DFT results

With r2SCAN, we obtain for ordered Cs2AuSb0.5P0.5 (#38) a calculated VBM–CBM gap of 1.19 eV.
With PBEsol, we obtain for Cu2ZnPbS2Se2 (#42) (with the lattice vectors of Cu2ZnGeS2Se2) a calculated VBM–CBM gap of 0.00 eV.